First-principles data

compound, case, method, remark, E_V − E_vac(top) at Γ in the supercell's folded Brillouin zone [eV], projected weight of the highest-energy valence band state on layer 1 from the bottom [%], projected weight of the highest-energy valence band state on layer 2 from the bottom [%], lowest conduction band energy (at Γ of the folded supercell zone) minus the top vacuum energy [eV], CBM weight on layer 1 from the bottom [%], CBM weight on layer 2 from the bottom [%]
GaS monolayer on a polar CuGaP2Se6 monolayer, "√3×√3 GaS on the Cu side of the 1×1 polar layer, rotated 30°, polar layer strained to match and polarized toward the interface", r2SCAN+rVV10, not checked against measurements, -5.453, 100, 0.00, -4.103, 92, 8